Formula & Space group & Case & expt. & Functional & Remark & Result \\
\hline
Rh2O3(II)-type In2O3 & - & - & In2O3 (Ia-3): optical gap 3.75 eV (direct, undoped) & HSE06 & - & calculated bandgap energy 2.53 eV \\
CdIn3Rh2 & Fmmm & - & - & PBEsol & - & volume per atom 20.6 Å³ per atom \\
AgOP2Sc2 & C2/m & in the La2AgP2O lattice & - & r2SCAN & - & average nearest-neighbor distance 2.273 Å; mean radius of the first coordination shell around the scandium site 2.160 Å \\
Hg3MgSe4 & P-43m & in the MgHg3S4 lattice & - & r²SCAN+rVV10 & - & calculated minimum vertical band gap 0.598 eV \\
bromellite (BeO) & - & - & band gap 10.59 eV (ground-state structure, not zinc-blende; at Γ) & GW (G0W0@HSE06) & - & calculated bandgap energy 11.04 eV \\
CaPb2SnTe4 & P2/m & - & - & optPBE-vdW & - & elastic Debye temperature θ_D 189.9 K \\
Re3Si & Pm-3n & - & Re3Si (phase not stated): formation enthalpy -12.6 kcal/mol, or -0.137 eV/atom (298 K) & r2SCAN & - & ΔE_f 0.23 eV per atom \\
NiAs-type NbS & - & - & - & rMS-RPBEl & - & ΔE_f -0.84 eV per atom \\
InV3 & Pm-3n & - & - & HSE12s & - & density of states N(E) averaged over approximately E_F ± 0.2 eV 0.332 states/eV per atom; DOS spin polarization near E_F 16.18 %; maximum site-projected spin moment 1.869 Bohr magnetons \\
CuSSe2SnY & Cc & +1.2% (100) biaxial strain & - & r2SCAN & - & lattice constant a 4.076 Å; b-axis length 13.35 Å; c lattice constant 10.76 Å; crystal density 5.233 g/cc; average nearest-neighbor distance 2.491 Å; minimum first-shell coordination distance d_min of Cu 2.311 Å \\
Cd3S2Te2Zn & P3m1 & at p = 6 GPa & - & r2SCAN & without LO-TO splitting & highest-frequency Γ mode without LO–TO splitting 341 1/cm \\
Ag5H4F & C2/m & on the lattice of Na5H4F & - & r2SCAN & - & average nearest-neighbor distance 1.879 Å; mean distance d_avg of the 6 nearest atoms from the Ag site 2.408 Å \\
F2HLi3 & C2/c & - & - & HSEsol & - & calculated bandgap energy 7.59 eV \\
AlGa4P5 & Imm2 & - & - & LDA & - & directionally averaged hole effective mass (harmonic mean) 0.227 m_0 \\
Br4I2NbO2Ta & Cm & ε = +1.6% along [001], all other strain components zero & - & r²SCAN+D3(BJ) & - & strain energy E_s 0.494 meV/atom; uniaxial normal stress (compression negative) 0.333 GPa \\
OSc2 & P63mc & - & - & HSE06 & - & ΔE_f -1.97 eV per atom \\